optB86b-vdW predicts that GeSn in C2/m has an electronic DOS in a window of about ±0.2 eV centered on the Fermi energy of 0.439 states/eV per atom and an average Fermi velocity of 9.768 10⁵ m/s.

r2SCAN predicts that AuAg2Sn in P3m1 has an electronic DOS in a window of about ±0.2 eV centered on the Fermi energy of 0.301 states/eV per atom, an average Fermi velocity of 11.13 10⁵ m/s, an elastic stiffness coefficient c11 of 101.2 GPa, an elastic stiffness coefficient c12 of 79.68 GPa, an elastic stiffness coefficient c13 of 68.91 GPa and an elastic stiffness coefficient c33 of 122.5 GPa.

r2SCAN gives TiTa2W3 in P-3m1 an electronic DOS in a window of about ±0.2 eV centered on the Fermi energy of 1.018 states/eV per atom, a Drude plasma energy ħω_p averaged over directions of 5.986 eV, a basal-plane Drude plasma energy ħω_p of 6.274 eV, a c-axis Drude plasma frequency of 5.364 eV, a direction-averaged ρλ of 7.075 10⁻¹⁶ Ω m² and a basal-plane resistivity scaling figure of merit (ρ_0λ) of 6.387 10⁻¹⁶ Ω m².

PBEsol gives Co2HfSi2 in I4/mmm (+2% (110) biaxial strain, out-of-plane dimension fixed) an electronic DOS in a window of about ±0.2 eV centered on the Fermi energy of 0.533 states/eV per atom, a strain energy of 15.49 meV atom⁻¹ and an avg. in-plane stress (+ = tension) of 9.107 GPa.

LDA gives TiVGe in P4/nmm (+3.6% shear strain between [001] and [110]) an electronic DOS in a window of about ±0.2 eV centered on the Fermi energy of 0.570 states/eV per atom.

rMS-RPBEl gives Ag4Al2La in I4/mmm an electronic DOS in a window of about ±0.2 eV centered on the Fermi energy of 0.406 states/eV per atom.

HSE06 gives AlBCr2 in P6_3/mmc (-1.6% [11-20] uniaxial strain) an electronic DOS in a window of about ±0.2 eV centered on the Fermi energy of 0.169 states/eV per atom, a strain energy of 0.968 meV atom⁻¹ and an axial stress under uniaxial loading (tensile positive) of -2.620 GPa.

r²SCAN+SOC predicts that Al4IrSi2Sr in P4/mmm has an electronic DOS in a window of about ±0.2 eV centered on the Fermi energy of 0.210 states/eV per atom.

r2SCAN gives Ag4BaGe2Si2Sr in Amm2 (+4.5% (001) biaxial strain, out-of-plane dimension fixed) an electronic DOS in a window of about ±0.2 eV centered on the Fermi energy of 0.353 states/eV per atom, a strain energy of 36.66 meV atom⁻¹ and an avg. in-plane stress (+ = tension) of 5.377 GPa.

HSEsol predicts that AgGaSr in Imm2 has an electronic DOS in a window of about ±0.2 eV centered on the Fermi energy of 0.398 states/eV per atom.

LDA predicts that AlC2Nb4Sn in P-6m2 has an electronic DOS in a window of about ±0.2 eV centered on the Fermi energy of 0.431 states/eV per atom.

HSE06 gives IrRu5V2 in Amm2 an electronic DOS in a window of about ±0.2 eV centered on the Fermi energy of 0.863 states/eV per atom.

r2SCAN gives MoW in Fd-3m (remark: doubtful) an electronic DOS in a window of about ±0.2 eV centered on the Fermi energy of 0.455 states/eV per atom and an average Fermi velocity of 5.510 10⁵ m/s.

LDA gives CaPd2Sn in P4/mmm an electronic DOS in a window of about ±0.2 eV centered on the Fermi energy of 0.343 states/eV per atom and an average Fermi velocity of 6.820 10⁵ m/s.

LDA gives FeB-type SiTi (under biaxial strain of -0.5% in the (001) plane) an electronic DOS in a window of about ±0.2 eV centered on the Fermi energy of 0.317 states/eV per atom.

HSE06 predicts that InMnP in P4/nmm (on the lattice of MgMnP) has an electronic DOS in a window of about ±0.2 eV centered on the Fermi energy of 0.336 states/eV per atom, a spin polarisation of the electronic states near the Fermi level of -11.74 % and a largest local spin magnetic moment μ_spin of 3.752 μ_B.